We ran PBE on a nanosheet of PbCl$_2$ (+1% uniaxial strain along a shortest lattice vector, other dimensions held) and found that its ionization energy is 7.4 eV.

We ran PBEsol on MgZnSnO$_4$ [Imma] (+1% biaxial strain in the (001) plane) and found that its strain energy is 1.158 meV/atom and its average in-plane normal stress (+ tensile, − compressive) is 1.693 GPa.